DFT results

Q: What does DFT-LDA give for H2PbRu2As2O10 [C2/m] (remark: not the ground state)?
A: The maximum local spin moment is 0.676 μB.

Q: What does r2SCAN meta-GGA give for tetragonal LuNiF6 [P42/mcm]?
A: The maximum local spin moment is 2.230 μB.

Q: What does PBE+U give for tetragonal EuB2Si2 [I4/mcm]?
A: The maximum local spin moment is 6.710 μB.

Q: What does LAK give for monoclinic Ti3VO8 [C2/m]?
A: The maximum local spin moment is 0.952 μB.

Q: What does LDA (VWN) give for tetragonal HfZr2MoO8 [P-4m2]?
A: The maximum local spin moment is 1.392 μB.

Task: estimate the PBE+U result for cubic CaCr7O12 [Im-3].
Answer: maximum local spin moment 3.060 μB

Task: estimate the PBE+U result for orthorhombic Li2MnF4 [Cmmm] (+1% equibiaxial strain in (001)).
Answer: maximum local spin moment 4.688 μB

Q: What does PBE+U give for Gd2CoIn8 [P4/mmm]?
A: The maximum local spin moment is 6.940 μB.

Task: estimate the DFT (PBE) result for monoclinic Be8FeSi4 [C2/m].
Answer: maximum local spin moment 2.260 μB

Task: estimate the r2SCAN meta-GGA result for monoclinic SrMn2F10 [Pc].
Answer: maximum local spin moment 2.770 μB

Task: estimate the PBE+D3(BJ) result for trigonal V2Sn2S7Se [P3m1].
Answer: maximum local spin moment 1.101 μB

Task: estimate the DFT (PBE) result for LaNiGa [P21/c].
Answer: maximum local spin moment 0.000 μB

Task: estimate the AM05 result for monoclinic CdMnSe2 [Pm].
Answer: maximum local spin moment 4.132 μB

Task: estimate the r2SCAN meta-GGA result for orthorhombic VHf2NbO8 [Cmm2].
Answer: maximum local spin moment 1.813 μB

Task: estimate the PBE+U result for AgFePO4 [P21/c].
Answer: maximum local spin moment 3.740 μB

Q: What does PBE+U give for orthorhombic SrCrFeO4 [Cmc21]?
A: The maximum local spin moment is 4.110 μB.